DFT results

Crystal, Space group, Case, Functional, Remark, Result
In₃Al₂P₃As₂, R3m, (0001)-plane biaxial strain: -3.6%, N12, -, mh* (harmonic average over directions) 0.200 m₀
CH6BF4N3, R3m, -, HSE06+D3, doubtful, mh* (harmonic average over directions) 3.891 m₀
Hf₄ZrS₉Se, P3m1, -, r²SCAN+D3(BJ), -, mh* (harmonic average over directions) 0.332 m₀
C₄H₇I₂NS₂, Cc, -, r2SCAN meta-GGA, -, mh* (harmonic average over directions) 3.798 m₀
C2H4N2NiO4, P21/c, -, rVV10, not the ground state; doubtful, mh* (harmonic average over directions) 5.614 m₀
CdH2F4, Fddd, -, DFT-LDA, doubtful, mh* (harmonic average over directions) 6.403 m₀
wolframite-type InVO₄, P2/c, -, r2SCAN meta-GGA, -, mh* (harmonic average over directions) 1.230 m₀
Ti2RuNiBi2, I-42d, -, r2SCAN meta-GGA, -, mh* (harmonic average over directions) 0.654 m₀
ScAl3S4F4, P3m1, -, HSE06+D3, doubtful, mh* (harmonic average over directions) 2.923 m₀
Y4LaIn3O12, P-1, -, DFT (PBEsol), doubtful, mh* (harmonic average over directions) 2.197 m₀
strontium magnesium oxide SrMg₂O₃, Immm, -, AM05, -, mh* (harmonic average over directions) 0.865 m₀
C6H5FN2, P-1, -, HISS, doubtful, mh* (harmonic average over directions) 3.757 m₀
Be₂Zn₂TeS₃, Cm, -, r2SCAN meta-GGA, doubtful, mh* (harmonic average over directions) 0.367 m₀
C18H16S2, P21/c, -, PBEsol+D3, doubtful, mh* (harmonic average over directions) 2.921 m₀
C3H6N8, P-1, at 2 GPa, rVV10, doubtful, mh* (harmonic average over directions) 2.813 m₀
C10H14O4Pd, P-1, -, DFT-LDA, -, mh* (harmonic average over directions) 1.961 m₀
TlHBr2, I4/mcm, +1.5% shear strain between [110] and [001], r2SCAN meta-GGA, -, mh* (harmonic average over directions) 0.601 m₀; strain energy per atom 0.117 meV atom⁻¹; shearing stress 0.092 GPa
Hf₂TeSe₆, P3̄1m, -, rev-vdW-DF2, -, mh* (harmonic average over directions) 0.426 m₀
Mg8TiSi3S16, Pm, -, DFT (PBEsol), -, mh* (harmonic average over directions) 0.915 m₀
BSe, R3̄m, pressure: 2 GPa, TASK, -, mh* (harmonic average over directions) 0.482 m₀
Hg₂Zn₅S₅Se₂, R3m, -, SG4, -, mh* (harmonic average over directions) 0.303 m₀
Bi₂Sb₂SeTe₅, Cm, -, r²SCAN+D3(BJ), -, mh* (harmonic average over directions) 0.169 m₀
B5AlN4P2, R3, +1% biaxial strain in the (0001) plane, r2SCAN meta-GGA, -, mh* (harmonic average over directions) 0.813 m₀; strain energy per atom 3.519 meV atom⁻¹; mean in-plane stress (negative in compression) 6.431 GPa
C6H5N3OTe, P21, at 6 GPa, N12, doubtful, mh* (harmonic average over directions) 2.089 m₀